Crystal	Case	Functional	Remark	Absolute IR intensity A per cell (E-field perpendicular to the surface) [km/mol]
α-cristobalite SiO2(101) with a single-silanol density of 4.9 nm⁻²	band of the bend of OH bonded to Ru and Si (one mode per cell) at the reacting site after the step O-Ru(C5H5)(CO)2* + H2O → O-Ru(OH)(CO)2* + CpH (earlier: RuCpEt(CO)2 binds at O-H and loses Et as C2H6), A_cell = 1.6 nm²	r2SCAN+rVV10	not checked against measurements; the product may have lower forms	49